Computed values

Crystal; Space group; Case; Functional; Remark; Result
ZrHfPb₂O₆; P4mm; -; DFT-r2SCAN; -; "unit-cell edge length a 5.834 Å; c lattice constant 4.226 Å; mass per unit volume 9.004 g/cc; mean nearest-neighbour (NN) spacing 2.133 Å"
diindium selenide (In₂Se); I4/mmm; fixed Ag₂Se cell; DFT-PBEsol; without LO-TO splitting; highest Γ-point phonon frequency 192 cm-1
V₈CP; P4/mmm; at p = 6 GPa; DFT-PBE; -; "unit-cell edge length a 4.125 Å; c lattice constant 8.020 Å; mass per unit volume 5.481 g/cc; mean nearest-neighbour (NN) spacing 2.159 Å; mean bond length between the P site and its 6 nearest neighbours 2.095 Å"
Sn₂WZrSe₄S₄; C2/m; -; WC; doubtful: the average over energy may be far from the value at the Fermi level itself, and can even change the other way; density of states N(E) averaged over approximately EF ± 0.4 eV 0.432 states/eV per atom